Simulation summary

orthorhombic PtSi(001) surface (Pnma, No. 62), 12.0 Å slab | optB88-vdW | work function: 4.94 eV; vs measured: PtSi (Pnma): work function = 4.97 eV
CeAsS (P4/nmm, No. 129) | DFT-PBE | unit cell dimension a: 3.945 angstrom | cell length c: 8.457 angstrom
Cs2ZrPAs(100) surface (Immm, No. 71), 10.3 Å slab | DFT-PBE | work function: 2.79 eV
ordered Cd0.2Hg0.2Zn0.6S (R3m, No. 160) | DFT-PBEsol | unit cell dimension a: 3.909 angstrom | cell length c: 48.60 angstrom | density: 5.187 g cm⁻³ | mean nearest-neighbour distance: 2.358 angstrom | shortest nearest-neighbor distance: 2.304 angstrom